Computed values

## AuAl (P21/m)
DFT-PBEsol results
lattice parameter along the a axis: 6.325 Å
lattice parameter b: 3.3436 Å
unit-cell edge length c: 6.3974 Å

## freestanding (100)-oriented rutile TiO2 (P42/mnm) film 10 cation layers thick, bare
r²SCAN on r²SCAN+rVV10 geometries results
remark: not checked against measurements
surface energy (mean of both faces): 0.92 J/m^2
vacuum-level difference ΔE_vac between the two sides (absolute value): 0.03 eV

## gaseous MoO2(acac), name: (acetylacetonato)dioxomolybdenum
ωB97X-D3(BJ) results
zero-point energy correction: 3.266 eV

## hydrogenated amorphous silicon carbide (SiC:H) with 42% H (modelled as Si40C44H60), reaction Si-H + NH3 → Si-NH2 + H2 of one molecule with one Si-H bond, at one 1.5 Å bond picked for a low transition state, with the attacked Si bonded to 1 H and 3 C, and the leaving H to 1 Si, at the transition state
r²SCAN+rVV10 results
remark: the glass is a bond-switching model; other bonds change too
Bader charge on the attacked Si atom: 2.79 e
partial charge (Bader) on the leaving H: -0.68 e
Bader charge on the N atom of the molecule: -1.44 e
Bader charge on the transferred H atom: 0.48 e

## vapor-phase elimination of atomic H from C2HF3 to give C2F3, parent molecule: trifluoroethylene
PBE0-D3(BJ)//ωB97X-D3(BJ) results
remark: not checked against measurements
bond strength (BDE, 0 K): 4.85 eV

## RhF* → Rh* + F* step on the mixed Al–Rh-terminated RhAl(110) slab
rev-vdW-DF2 results
dTS(Rh-F), breaking bond: 2.50 Å
magnitude of the imaginary frequency at the transition state in the rigid-slab approximation: 140 cm-1
net atomic Bader charges summed over the adsorbate in the transition state: -1.50 e
ZPE difference between transition state and initial state: -0.02 eV

## formation of [Ag(NH3)(H2O)3]⁺ from [Ag(H2O)5]⁺ and NH3 in water with loss of 2 H2O
r²SCAN-D4/SMD//B3LYP-D4 with no outer waters results
remark: the same calculation in ωB97M-V/SMD missed its lab check; the method's mean absolute error on like measurements is 8.8 log units; a structure keeps a stray imaginary mode
log stability constant (log₁₀ K) at 25 °C: 7.4

## Σ73 (11 5 0)[001] symmetric tilt grain boundary in bcc Mo
DFT-r2SCAN results
shortest molybdenum-molybdenum distance: 2.41 Å

## InGaZnO4 (P2/m, no. 10), vacancy–Ga defect pair (V(In)–Ga(Zn)), Ga and Zn ordered in rows, charge -1, spin 1/2, on the In site with 6 O at a mean 2.19 Å, about Cs symmetry, nucleus: In with 6 O at 2.11 to 2.29 Å, 3.97 Å from the atom with the most spin, mean of 2 alike
DFT-HSE06 results
quadrupolar coupling constant CQ of ¹¹⁵In: -136 MHz
nuclear quadrupole coupling asymmetry η: 0.33
Voronoi spin population of the atom: 0.000 electrons

## a 6-atom In cluster on graphene, lowest form found, unreacted with the surface
r²SCAN+rVV10 results
remark: this method missed its lab check
energy released per atom when isolated adatoms aggregate into the cluster (positive if exothermic): 0.86 eV
adatom detachment energy (one atom, final state an isolated adatom): 1.68 eV
mean adsorption energy per atom relative to free atoms (positive = exothermic): 1.72 eV
energy required to break up into separate 4- and 2-atom clusters on the surface: 2.31 eV
energy required to break up into separate 3- and 3-atom clusters on the surface: 2.89 eV

## Hf(OMe)4 adsorbed on Ru(0001), with a quarter layer of O in hcp hollows (2×2), coverage 0.99 per nm², intact
vdW-DF2 results
shortest Hf(adsorbate)-O(surface) bond length: 2.21 Å

## β-Ga2O3:Mo (C2/m, [Mo] = 9.5×10²⁰ cm⁻³, on 2.5% of Ga sites), periodic array of neutral dopants, site beside 6 O, at the undoped r2SCAN lattice, no spin-orbit coupling
TASK on r²SCAN geometries results
remark: not checked against measurements
ratio of doped to pristine conduction band velocity where EF would lie with one electron per dopant, corrected for the array's zone folding: 0.99
retained spectral weight (unfolded conduction band, at the level for 1 electron/dopant): 98 %
Mo-projected weight of the conduction band at the EF expected for one electron per dopant: 0.5 %
percentage contribution of the replaced atom to the undoped conduction band, at the level it would fill to if each dopant gave one electron: 1.3 %

## the gas-phase reaction Si(CH3)3(OH) → Si(CH2)(CH3)2 + H2O
r²SCAN+rVV10//PBE0-D3(BJ) results
remark: the same calculation in ωB97M-V missed its lab check on main-group barriers; the saddle lies below the separated products
activation enthalpy at 298 K (one step): 295.8 kJ mol⁻¹

## O vacancy filled by one H in amorphous In-Ga-Zn oxide, In:Ga:Zn atomic ratio 5:1:6, charge 0, with H bonded to Zn at 1.59 Å, Zn at 1.70 Å, and 2.48 Å from the nearest O
DFT-r2SCAN results
remark: a learned potential made the glass
q_Bader(H): -0.40 e

## bare W(110), reaction MoOCl4 → MoOCl3* + Cl* at a full inhibitor layer of bis(dimethylamino)dimethylsilane (bound by SiMe2(NMe2)2 → SiC4H12N* + C2H6N*; 1.3 per nm²), 1.48 nm² cell, gas at 10 Pa
transition-state theory on r²SCAN+rVV10 results
remark: not checked against measurements; from a constrained structure, not a true saddle; other bonds change too; with estimated vibrations
log10 of the rate constant of the reverse reaction in s⁻¹ at 400 °C: 7.1

## the reaction Mo(NH3)Br* → Mo(NH2)Br* + H* on Mo/N-terminated β-Mo2N(001)
harmonic transition-state theory on RPBE//rev-vdW-DF2 results
lg(k_fwd/s⁻¹) at 200 °C: 3.5
lg(k_fwd/s⁻¹) at 300 °C: 4.9
lg(k_fwd/s⁻¹) at 400 °C: 5.9

## RuSi (Pm-3m, no. 221), self-supporting film (orientation (110), thickness 0.41 nm), 2 atomic layers
PBEsol on rescaled r²SCAN geometries results
N(EF): 0.732 states/(eV atom)

## Ge(GeH3)(SiH3)(OH)-GeH3/HF2⁻ etch reaction (SiGe cluster model, Ge-Ge bond breaking, aqueous), 3 further explicit waters, etchant at 1 mol/L, an alternative to the lowest path found, direct path with no adduct
ωB97M-V/SMD//B3LYP-D4 results
remark: this method missed its lab check; rough, as a constrained structure stands in for a saddle; ωB97M-V's barriers for Ge and SiGe are far above those from measured etch rates
Gibbs free energy of activation ΔG‡ at 25 °C for the greatest climb from the reactants or any previously reached minimum: 143.8 kJ mol⁻¹

## alpha-quartz SiO2 (P3221), interstitial P, in the lowest form on its migration path
DFT-HSE06 results
remark: a rival form or path lies close; not checked against measurements
lowest principal value of the elastic dipole tensor for q = -1, EF = E_VBM (positive = expansive): -0.2 eV
intermediate principal value of the force dipole tensor (elastic dipole, positive for dilation of the crystal) in the -1 charge state, EF at the valence band top: 10.6 eV
largest elastic dipole eigenvalue at charge -1, Fermi energy at the valence-band maximum (positive if the lattice expands): 13.8 eV

## molecular O2 at an interstitial site in a-In-Zn-O (In:Zn atomic ratio 5:1), at a site beside a void where it rests at charge 0 as a triplet O2 molecule, with O bonded to In at 2.64 Å, and O bonded to In at 2.47 Å, Fermi level at the conduction band minimum, against O2 gas
DD-PBE0 results
remark: a learned potential made the glass; not checked against measurements, and a related check on crystals missed; without dispersion; one site in one model; includes a lasting rearrangement of the glass
defect formation energy E^f[X^q] for q = -2: -0.08 eV

## HCl adsorbed on the clean MgO(100) surface, coverage 0.71 per nm², reacted: split into Cl (on Mg) and H (on O), 1 Cl-H bond opened
r²SCAN+rVV10 results
remark: not checked against measurements
reaction energy for chemisorption from the gas, with reaction at the surface (negative = exothermic): -1.37 eV

## hydroxylated α-Al2O3(0001) with a bridging OH density of 15.3 nm⁻², band of the Hf-O stretch of O bonded to two Al and Hf (mixed with the skeletal bend at Al bonded to six O; Al-O stretch of O bonded to two Al and Hf; one mode per cell) at the reacting site after the step O-HfCl3* + H2O → O-HfCl2(OH)* + HCl (earlier: HfCl4 binds at O-H and loses Cl as HCl), 1.4 nm² cell
r²SCAN+rVV10 results
remark: such values missed their lab check in r2SCAN+rVV10; the product may have lower forms
wave number (harmonic): 772 cm-1
harmonic wavenumber with deuterium substituted for hydrogen: 767 cm-1

## (010) surface of antipolar orthorhombic (Pbca) Hf0.5Zr0.5O2, long axis a, with water at a chemical potential of -1.5 eV from a free molecule's energy at 0 K, lowest termination found
r²SCAN+rVV10 results
remark: this method missed its lab check
surface energy: 1.52 J/m²

## sinoite (Si2ON2), Ta interstitial (Ta(i))
DD-RSH-CAM results
remark: a lower state may be missing; spin-orbit coupling matters here, and is left out; less sure for a partly filled d or f shell; the carriers may be the host's own; a charge may not be stable; the host's gap may be too wide; this method missed its lab check
trap level Et − Ev (4+/3+): 0.70 eV
trap depth Ec − Et (4+/3+): 7.41 eV